First-principles data

Within r2SCAN+D3(BJ), 1T-NbSe2 (P-3m1) (remark: without LO-TO splitting) is found to have a maximum zone-center phonon frequency (no LO-TO splitting) of 311 1/cm.
Sc₂SiGeSe₆ (No. 146) (-4.5% (0001) biaxial strain) was studied in PBE0, where its calculated direct band gap equals 2.698 eV.
AgRhS₂ (No. 156) was studied in HSE06, where its calculated energy gap equals 1.63 eV.
SrNiSeO₆ (No. 149) was studied in MACE-MPA-0 (machine-learned potential), where its GH equals 43.20 GPa, its Young's modulus E in the Hill approximation equals 113.7 GPa, its elastic constant C11 equals 211.4 GPa, its elastic constant C12 equals 90.89 GPa, its elastic constant C13 equals 52.71 GPa and its elastic constant C33 equals 142.2 GPa.
zirconium disulfide (No. 166) was studied in HSE06+D3(BJ), where its lowest q = 0 optical phonon frequency ν_opt (minus sign if imaginary) equals 173.3 1/cm.
AgZn2AlO4 (I-42m) was studied in PBEsol, where its volume equals 12.1 Å3/atom.
TaVSi₂P₂ (No. 99) was studied in HSE06 (remark: without LO-TO splitting), where its maximum zone-center phonon frequency (no LO-TO splitting) equals 514 1/cm.
Within rVV10, CuC2N2S2 (C2/m) is found to have a lowest q = 0 optical phonon frequency ν_opt (minus sign if imaginary) of -58.89 1/cm.
Cs₄TlI₄Cl (No. 79) (+1.6% [100] uniaxial strain) was studied in LDA, where its strain-induced change in total energy equals 0.727 meV/atom and its applied uniaxial stress (σ > 0 for tension) equals 0.307 GPa.
Within WC, Ru2PtAl3 (Cmmm) (remark: doubtful: it includes the strain energy of another functional's geometry) is found to have a heat of formation of -0.86 eV atom⁻¹.
MoN (P63/mmc) (-1.2% biaxial strain in the (10-10) plane) was studied in HSE06, where its density of states within about 0.2 eV of the Fermi energy equals 0.280 states/eV per atom, its strain-induced change in total energy equals 7.863 meV/atom and its average in-plane normal stress (+ tensile, − compressive) equals -10.57 GPa.
LiCd2GaO4 (I-42m) was studied in PBEsol (remark: without LO-TO splitting), where its maximum zone-center phonon frequency (no LO-TO splitting) equals 612 1/cm.
In₃GaP₂Sb₂ (No. 12) (keeping the In₃GaAs₂Sb₂ lattice) was studied in r2SCAN+SOC, where its calculated energy gap equals 0.00 eV.
Within PBEsol, TiRu₃Al₂ (No. 65) is found to have a lowest q = 0 optical phonon frequency ν_opt (minus sign if imaginary) of 132.0 1/cm, an electron-phonon coupling constant λ of 0.393 and an average distance an electron travels between collisions at 300 K of 8.072 nm.
TaRu₂Pt (No. 119) was studied in HSE06, where its elastic constant C13 equals 207.9 GPa, its elastic constant C33 equals 530.0 GPa, its elastic constant C44 equals 218.3 GPa, its Poisson's ratio νH in the Hill approximation equals 0.256, its polycrystalline longitudinal elastic wave velocity vl equals 5.802 km/s and its polycrystalline transverse sound velocity equals 3.322 km/s.
WPt5 (P-62m) was studied in r2SCAN, where its heat of formation equals -0.18 eV atom⁻¹.